[DFT (r2SCAN)] monoclinic Na2HfO3 in C2/c, #15: ΔE_f = -2.8 eV per atom